## CoSi (P213), free-standing 1.24 nm thick (110) film, 24 atomic layers, both faces Si-terminated and cut 0.58 Å above the next Co/Si layer, 300 K, current along [001], by projection on atomic spheres
r2SCAN meta-GGA results
remark: magnetic here, unlike the bulk, perhaps spuriously; functionals differ widely on its moments
share of the ballistic conductance (layer 19 from the top, Si): 0.4 %
share of the ballistic conductance (layer 20 from the top, Co/Si): 3.6 %
share of the ballistic conductance (layer 21 from the top, Co): 3.8 %
share of the ballistic conductance (layer 22 from the top, Co): 4.0 %
share of the ballistic conductance (layer 23 from the top, Co/Si): 7.3 %
share of the ballistic conductance (layer 24 from the top, Si): 1.6 %

## Al3Sc (Pm-3m), free-standing 3.07 nm thick (111) film, 13 atomic layers, with 3.5 H atoms/nm² adsorbed in an ordered layer on the top face, 300 K, current along [10-1], by projection on atomic spheres
r2SCAN meta-GGA results
share of the ballistic conductance (layer 6 from the top, Al/Sc): 8.7 %
share of the ballistic conductance (layer 7 from the top, Al/Sc): 8.3 %
share of the ballistic conductance (layer 8 from the top, Al/Sc): 8.0 %
share of the ballistic conductance (layer 9 from the top, Al/Sc): 8.1 %
share of the ballistic conductance (layer 10 from the top, Al/Sc): 6.7 %
share of the ballistic conductance (layer 11 from the top, Al/Sc): 6.3 %

## TaN (P-6m2), self-supporting film (orientation (0001), thickness 0.72 nm), 5 atomic layers thick, Ta-terminated top and bottom, current in the [11-20] direction at 300 K, site-projected within atomic spheres
r2SCAN meta-GGA results
remark: magnetic here, unlike the bulk, perhaps spuriously; functionals differ widely on its moments; another spin state competes
share of the ballistic conductance (layer 1 from the top, Ta): 45.2 %
share of the ballistic conductance (layer 2 from the top, N): 1.6 %
share of the ballistic conductance (layer 3 from the top, Ta): 6.3 %

## AlIr (Pm-3m), self-supporting film (orientation (110), thickness 4.02 nm), thickness 19 ML, temperature 300 K, current direction [001], resolved by atomic-sphere weights
r2SCAN meta-GGA results
share of the ballistic conductance (layer 7 from the top, Al/Ir): 4.1 %
share of the ballistic conductance (layer 8 from the top, Al/Ir): 4.1 %
share of the ballistic conductance (layer 9 from the top, Al/Ir): 4.0 %
share of the ballistic conductance (layer 10 from the top, Al/Ir): 3.8 %

## Al2Cu (I4/mcm), isolated [100] nanowire with a diameter of 0.8 nm, made, periodic Al14Cu7 cell of 21 atoms, current parallel to the wire at 300 K, weighted by atomic-sphere projections
r2SCAN meta-GGA results
share of the ballistic conductance (on the undercoordinated atoms): 82.0 %

## TaAs (I41md), self-supporting film (orientation (112), thickness 0.67 nm), asymmetric slab of 6 atomic layers, Ta-terminated top surface, T = 300 K, transport along [1-10], projected onto atomic spheres
r2SCAN meta-GGA results
remark: magnetic here, unlike the bulk, perhaps spuriously; functionals differ widely on its moments; very sensitive to the Fermi level
share of the ballistic conductance (layer 1 from the top, Ta): 35.3 %
share of the ballistic conductance (layer 2 from the top, As): 4.4 %
share of the ballistic conductance (layer 3 from the top, Ta): 23.0 %
share of the ballistic conductance (layer 4 from the top, As): 3.3 %
share of the ballistic conductance (layer 5 from the top, Ta): 28.8 %
share of the ballistic conductance (layer 6 from the top, As): 5.2 %

## Al (Fm-3m), self-supporting film (orientation (111), thickness 2.3 nm), thickness 10 ML, temperature 300 K, current direction [10-1], resolved by atomic-sphere weights
r2SCAN meta-GGA results
share of the ballistic conductance (layer 1 from the top): 11.6 %
share of the ballistic conductance (layer 2 from the top): 10.2 %
share of the ballistic conductance (layer 3 from the top): 9.8 %
share of the ballistic conductance (layer 4 from the top): 9.2 %
share of the ballistic conductance (layer 5 from the top): 9.2 %

## Ru (P63/mmc), self-supporting film (orientation (10-10), thickness 2.35 nm), 20-atomic-layer slab, both surfaces Ru-terminated and cut 0.78 Å above the next layer, T = 300 K, transport along [1-210], projected onto atomic spheres
r2SCAN meta-GGA results
remark: magnetic here, unlike the bulk, perhaps spuriously; functionals differ widely on its moments
share of the ballistic conductance (layer 1 from the top): 6.6 %
share of the ballistic conductance (layer 2 from the top): 6.3 %
share of the ballistic conductance (layer 3 from the top): 5.5 %
share of the ballistic conductance (layer 4 from the top): 4.7 %
share of the ballistic conductance (layer 5 from the top): 4.7 %
share of the ballistic conductance (layer 6 from the top): 4.9 %

## AlNi (Pm-3m), self-supporting film (orientation (110), thickness 3.04 nm), 15 atomic layers thick, top surface covered by an ordered oxygen overlayer at 8.6 atoms nm⁻², T = 300 K, current ∥ [001], from atomic-sphere projections
r2SCAN meta-GGA results
share of the ballistic conductance (layer 6 from the top, Al/Ni): 6.7 %
share of the ballistic conductance (layer 7 from the top, Al/Ni): 6.8 %
share of the ballistic conductance (layer 8 from the top, Al/Ni): 6.5 %
share of the ballistic conductance (layer 9 from the top, Al/Ni): 6.7 %
share of the ballistic conductance (layer 10 from the top, Al/Ni): 6.8 %
share of the ballistic conductance (layer 11 from the top, Al/Ni): 6.4 %

## MoSi2 (I4/mmm), self-supporting film (orientation (110), thickness 1.13 nm), 5 atomic layers thick, top surface covered by an ordered hydrogen overlayer at 5.6 atoms nm⁻², T = 300 K, current ∥ [1-1-1], from atomic-sphere projections
r2SCAN meta-GGA results
share of the ballistic conductance (on the adsorbed H): 0.4 %
share of the ballistic conductance (layer 1 from the top, Mo/Si): 47.2 %
share of the ballistic conductance (layer 2 from the top, Mo/Si): 4.5 %
share of the ballistic conductance (layer 3 from the top, Mo/Si): 5.2 %
share of the ballistic conductance (layer 4 from the top, Mo/Si): 6.5 %
share of the ballistic conductance (layer 5 from the top, Mo/Si): 36.2 %

## AlRu (Pm-3m), self-supporting film (orientation (111), thickness 3.01 nm), 35 atomic layers thick, Al-terminated top and bottom, current in the [10-1] direction at 300 K, site-projected within atomic spheres
r2SCAN meta-GGA results
share of the ballistic conductance (layer 1 from the top, Al): 0.7 %
share of the ballistic conductance (layer 2 from the top, Ru): 6.5 %
share of the ballistic conductance (layer 3 from the top, Al): 0.2 %
share of the ballistic conductance (layer 4 from the top, Ru): 4.6 %
share of the ballistic conductance (layer 5 from the top, Al): 0.2 %
share of the ballistic conductance (layer 6 from the top, Ru): 5.1 %

## Ag (Fm-3m), self-supporting film (orientation (111), thickness 4.03 nm), thickness 17 ML, temperature 300 K, current direction [10-1], resolved by atomic-sphere weights
r2SCAN meta-GGA results
share of the ballistic conductance (layer 1 from the top): 5.8 %
share of the ballistic conductance (layer 2 from the top): 5.8 %
share of the ballistic conductance (layer 3 from the top): 5.9 %
share of the ballistic conductance (layer 4 from the top): 5.9 %
share of the ballistic conductance (layer 5 from the top): 5.9 %
share of the ballistic conductance (layer 6 from the top): 5.9 %

## WSi2 (I4/mmm), isolated [100] nanowire with a diameter of 1.65 nm, made, periodic W17Si34 cell of 51 atoms, current parallel to the wire at 300 K, weighted by atomic-sphere projections
r2SCAN meta-GGA results
remark: magnetic here, unlike the bulk, perhaps spuriously; functionals differ widely on its moments; the k-mesh may miscount a channel
share of the ballistic conductance (on the undercoordinated atoms): 70.0 %

## MoP (P-6m2), self-supporting film (orientation (0001), thickness 1.11 nm), 7 atomic layers thick, Mo-terminated top and bottom, current in the [11-20] direction at 300 K, site-projected within atomic spheres
r2SCAN meta-GGA results
share of the ballistic conductance (layer 1 from the top, Mo): 23.7 %
share of the ballistic conductance (layer 2 from the top, P): 1.0 %
share of the ballistic conductance (layer 3 from the top, Mo): 24.6 %
share of the ballistic conductance (layer 4 from the top, P): 1.3 %

## W (Im-3m), self-supporting film (orientation (100), thickness 1.75 nm), thickness 11 ML, temperature 300 K, current direction [001], resolved by atomic-sphere weights
r2SCAN meta-GGA results
share of the ballistic conductance (layer 1 from the top): 24.9 %
share of the ballistic conductance (layer 2 from the top): 4.6 %
share of the ballistic conductance (layer 3 from the top): 8.7 %
share of the ballistic conductance (layer 4 from the top): 4.2 %
share of the ballistic conductance (layer 5 from the top): 5.4 %
share of the ballistic conductance (layer 6 from the top): 4.5 %

## TiN (Fm-3m), self-supporting film (orientation (100), thickness 0.64 nm), 3 atomic layers thick, top surface covered by an ordered fluorine overlayer at 5.6 atoms nm⁻², T = 300 K, current ∥ [011], from atomic-sphere projections
r2SCAN meta-GGA results
share of the ballistic conductance (on the adsorbed F): 0.3 %
share of the ballistic conductance (layer 1 from the top, Ti/N): 20.8 %
share of the ballistic conductance (layer 2 from the top, Ti/N): 41.1 %
share of the ballistic conductance (layer 3 from the top, Ti/N): 37.9 %

## Mo (Im-3m), self-supporting film (orientation (111), thickness 1.82 nm), thickness 20 ML, temperature 300 K, current direction [10-1], resolved by atomic-sphere weights
r2SCAN meta-GGA results
share of the ballistic conductance (layer 7 from the top): 4.8 %
share of the ballistic conductance (layer 8 from the top): 4.7 %
share of the ballistic conductance (layer 9 from the top): 4.9 %
share of the ballistic conductance (layer 10 from the top): 4.7 %

## TiSi2 (Fddd), self-supporting film (orientation (111), thickness 0.87 nm), a < b < c, 14 atomic layers, both surfaces Si-terminated and cut 0.28 Å above the next Si layer, T = 300 K, transport along [1-10], projected onto atomic spheres
r2SCAN meta-GGA results
remark: partly reconstructed from the ideal cut
share of the ballistic conductance (layer 7 from the top, Si): 1.8 %

## CoSi2 (Fm-3m), self-supporting film (orientation (111), thickness 1.23 nm), 12 atomic layers thick, terminated on each side by Si 0.77 Å above the next Co plane before relaxation, ordered top-side Cl adsorption at 8.2×10¹⁴ atoms/cm², [10-1] transport at 300 K, resolved by projection onto atom-centered spheres
r2SCAN meta-GGA results
share of the ballistic conductance (layer 12 from the top, Si): 4.6 %

## Os (P63/mmc), self-supporting film (orientation (11-20), thickness 0.41 nm), thickness 3 ML, temperature 300 K, current direction [0001], resolved by atomic-sphere weights
r2SCAN meta-GGA results
remark: magnetic here, unlike the bulk, perhaps spuriously; functionals differ widely on its moments; another spin state competes
share of the ballistic conductance (layer 1 from the top): 28.0 %
share of the ballistic conductance (layer 2 from the top): 44.0 %

## NiSi (Pnma), self-supporting film (orientation (010), thickness 1.17 nm), 7 atomic layers thick, top surface covered by an ordered oxygen overlayer at 3.5 atoms nm⁻², T = 300 K, current ∥ [100], from atomic-sphere projections
r2SCAN meta-GGA results
share of the ballistic conductance (layer 6 from the top, Ni/Si): 14.2 %
share of the ballistic conductance (layer 7 from the top, Ni/Si): 18.6 %

## Cu (Fm-3m), self-supporting film (orientation (111), thickness 0.83 nm), thickness 4 ML, temperature 300 K, current direction [10-1], resolved by atomic-sphere weights
r2SCAN meta-GGA results
share of the ballistic conductance (layer 1 from the top): 25.9 %
share of the ballistic conductance (layer 2 from the top): 24.1 %

## Rh (Fm-3m), free-standing 1.1 nm thick (111) film, 5 atomic layers, with 8 F atoms/nm² adsorbed in an ordered layer on the top face, 300 K, current along [10-1], by projection on atomic spheres
r2SCAN meta-GGA results
share of the ballistic conductance (on the adsorbed F): 0.9 %
share of the ballistic conductance (layer 1 from the top): 20.6 %
share of the ballistic conductance (layer 2 from the top): 19.2 %
share of the ballistic conductance (layer 3 from the top): 16.7 %
share of the ballistic conductance (layer 4 from the top): 20.4 %
share of the ballistic conductance (layer 5 from the top): 22.3 %

## AlPt (P213), isolated [100] nanowire with a diameter of 0.87 nm, made, periodic Al10Pt10 cell of 20 atoms, current parallel to the wire at 300 K, weighted by atomic-sphere projections
r2SCAN meta-GGA results
share of the ballistic conductance (on the undercoordinated atoms): 87.0 %

## Au (Fm-3m), self-supporting film (orientation (100), thickness 3.1 nm), thickness 15 ML, temperature 300 K, current direction [011], resolved by atomic-sphere weights
r2SCAN meta-GGA results
share of the ballistic conductance (layer 7 from the top): 6.8 %
share of the ballistic conductance (layer 8 from the top): 6.8 %

## Ta (Im-3m), isolated [111] nanowire with a diameter of 0.75 nm, made, 7 atoms per unit cell, T = 300 K, transport along the wire axis, projected onto atomic spheres
r2SCAN meta-GGA results
remark: magnetic here, unlike the bulk, perhaps spuriously; functionals differ widely on its moments
share of the ballistic conductance (on the undercoordinated atoms): 96.0 %

## Ir (Fm-3m), free-standing 2.32 nm thick (110) film, 17 atomic layers, 300 K, current along [1-10], by projection on atomic spheres
r2SCAN meta-GGA results
share of the ballistic conductance (layer 7 from the top): 5.8 %
share of the ballistic conductance (layer 8 from the top): 5.6 %
share of the ballistic conductance (layer 9 from the top): 5.4 %

## Nb (Im-3m), isolated [110] nanowire with a diameter of 0.83 nm, made, 14 atoms per unit cell, T = 300 K, transport along the wire axis, projected onto atomic spheres
r2SCAN meta-GGA results
remark: magnetic here, unlike the bulk, perhaps spuriously; functionals differ widely on its moments
share of the ballistic conductance (on the undercoordinated atoms): 95.0 %

## ZrN (Fm-3m), self-supporting film (orientation (111), thickness 1.19 nm), 9 atomic layers thick, Zr-terminated top and bottom, current in the [10-1] direction at 300 K, site-projected within atomic spheres
r2SCAN meta-GGA results
remark: magnetic here, unlike the bulk, perhaps spuriously
share of the ballistic conductance (layer 1 from the top, Zr): 23.7 %
share of the ballistic conductance (layer 2 from the top, N): 2.9 %
share of the ballistic conductance (layer 3 from the top, Zr): 10.3 %
share of the ballistic conductance (layer 4 from the top, N): 3.6 %
share of the ballistic conductance (layer 5 from the top, Zr): 19.2 %

## RuSi (Pm-3m), free-standing 0.73 nm thick (100) film, 5 atomic layers, both faces Si-terminated, 300 K, current along [010], by projection on atomic spheres
r2SCAN meta-GGA results
remark: magnetic here, unlike the bulk, perhaps spuriously
share of the ballistic conductance (layer 1 from the top, Si): 20.2 %
share of the ballistic conductance (layer 2 from the top, Ru): 27.7 %
share of the ballistic conductance (layer 3 from the top, Si): 4.1 %

## NiSi2 (Fm-3m), self-supporting film (orientation (111), thickness 4.97 nm), 48 atomic layers, Si termination top and bottom, bulk-truncated d12(Si–Ni) = 0.78 Å, 300 K, I ∥ [10-1], site-projected within atomic spheres
r2SCAN meta-GGA results
share of the ballistic conductance (layer 31 from the top, Si): 1.1 %
share of the ballistic conductance (layer 32 from the top, Ni): 4.0 %
share of the ballistic conductance (layer 33 from the top, Si): 1.1 %
share of the ballistic conductance (layer 34 from the top, Si): 1.1 %
share of the ballistic conductance (layer 35 from the top, Ni): 3.9 %
share of the ballistic conductance (layer 36 from the top, Si): 1.1 %

## AlCo (Pm-3m), self-supporting film (orientation (111), thickness 1.87 nm), 23 atomic layers thick, Al-terminated top and bottom, current in the [10-1] direction at 300 K, site-projected within atomic spheres
DFT (PBEsol) results
share of the ballistic conductance (layer 7 from the top, Al): 0.3 %
share of the ballistic conductance (layer 8 from the top, Co): 7.0 %
share of the ballistic conductance (layer 9 from the top, Al): 0.3 %
share of the ballistic conductance (layer 10 from the top, Co): 6.7 %
share of the ballistic conductance (layer 11 from the top, Al): 0.3 %
share of the ballistic conductance (layer 12 from the top, Co): 6.5 %